Computed values

Q: What does DFT (r2SCAN) give for an O atom (bonded to 1 In and 3 Zn; 3.08 Å from the defect) at an O vacancy holding one H (charge +1; as H on metal; the missing O was bonded to 1 In and 2 Ga; nearest metals Ga at 1.8 Å, Ga at 2.0 Å, In at 2.5 Å, In at 3.2 Å and Zn at 3.2 Å) in non-crystalline InGaZnO4 formed by cooling at 270 kelvin per picosecond (remark: such values missed their lab check; a learned potential made the glass; includes a lasting rearrangement of the glass)?
A: The C_Q (e²qQ/h) of ¹⁷O is 4.13 MHz and the asymmetry parameter η of the electric field gradient tensor is 0.87.